First-principles data

1. monoclinic Y2GaAlN4 (No. 10), lead dopant on a gallium site, sublattice concentration 1/4: PBE (remark: doubtful: it includes the strain energy of another functional's geometry) energy of substitution 3.4 eV
2. trigonal SiC (No. 156), nitrogen dopant on a carbon site (site 4 of 5), sublattice concentration 1/20: revTPSS (remark: doubtful: it includes the strain energy of another functional's geometry) energy of substitution -0.2 eV
3. hexagonal Li3P, zinc dopant on a lithium site (9-fold site), doped at 1 in 54, biaxially strained by +2% in the (0001) plane: PBEsol (remark: doubtful) energy of substitution 1.0 eV
4. trigonal In2PSb (No. 156), tellurium dopant on an antimony site, sublattice concentration 1/9: PBE (remark: doubtful) energy of substitution -0.2 eV
5. monoclinic Ga3Al2P3As2 (No. 8), sulfur dopant on an arsenic site (next to 3 Al and 1 Ga), sublattice concentration 1/6: PBE energy of substitution 0.3 eV
6. Hf2CN (R-3m), O substituting for C, 1 in 7: PBEsol energy of substitution -3.2 eV
7. half-Heusler ScPtSb, calcium dopant on a scandium site, sublattice concentration 1/16: PBEsol (remark: doubtful) energy of substitution 0.7 eV
8. MgZnSe2 (R3m), Ga substituting for Zn, 1 in 7: PBE+D3(BJ) (remark: doubtful: it includes the strain energy of another functional's geometry) energy of substitution 1.0 eV
9. WTe2, niobium dopant on a tungsten site in a sheet, sublattice concentration 1/12: PBEsol (remark: doubtful) energy of substitution -1.0 eV
10. ZrSnS4 (P2/m), Se substituting for S (next to 2 Sn and 1 Zr), 1 in 16: PBE+D3(BJ) energy of substitution 0.3 eV
11. C15 Laves phase BaPd2 (Fd-3m), Au substituting for Pd, 1 in 16: RPBE (remark: doubtful: it includes the strain energy of another functional's geometry) energy of substitution 0.0 eV
12. cubic NiCu2 (No. 225), platinum dopant on a nickel site, sublattice concentration 1/8: r²SCAN energy of substitution -0.6 eV
13. rhombohedral SnSi13 (No. 146), cobalt dopant on a silicon site (site 4 of 5), sublattice concentration 1/26: PET-OMat-S (machine-learned potential) energy of substitution 1.7 eV
14. V3Co (Pm-3n), Fe substituting for Co, 1 in 8: PBEsol energy of substitution 0.0 eV
15. trigonal HfZrTiN3 (No. 156), carbon dopant on a nitrogen site (next to 3 Hf and 3 Zr), sublattice concentration 1/12: rSCAN (remark: doubtful: it includes the strain energy of another functional's geometry) energy of substitution 1.6 eV
16. InSb, gallium dopant on an indium site, sublattice concentration 1/16: PBE (remark: doubtful) energy of substitution 0.0 eV
17. rock-salt NaF, chlorine dopant on a fluorine site, sublattice concentration 1/16: r²SCAN (remark: doubtful: it includes the strain energy of another functional's geometry) energy of substitution 2.7 eV
18. trigonal ZrSnS3Se (No. 156), antimony dopant on a selenium site, sublattice concentration 1/4: MACE-MPA-0+D3(BJ) (machine-learned potential) energy of substitution 1.4 eV
19. cubic Hg4Te3Se (No. 215), antimony dopant on a selenium site, sublattice concentration 1/4: r²SCAN (remark: doubtful) energy of substitution 0.9 eV
20. rhombohedral Sb2STe2 (No. 160), bromine dopant on a sulfur site, sublattice concentration 1/7: SCAN (remark: doubtful: it includes the strain energy of another functional's geometry) energy of substitution -0.3 eV
21. rhombohedral Ba3Al3SiGe2 (No. 155), arsenic dopant on a silicon site, sublattice concentration 1/4: rev-vdW-DF2 (remark: doubtful: it includes the strain energy of another functional's geometry) energy of substitution -0.6 eV
22. hexagonal KO (No. 189), nitrogen dopant on an oxygen site (site 1 of 2), sublattice concentration 1/18: LDA (remark: doubtful: it includes the strain energy of another functional's geometry) energy of substitution 3.3 eV
23. Hf2TiSe6 (P-3m1), Sc substituting for Ti, 1 in 4: PBE+D3(BJ) energy of substitution -0.8 eV
24. ScAlAs2 (R-3m), Zn substituting for Al, 1 in 7: PBE energy of substitution 0.7 eV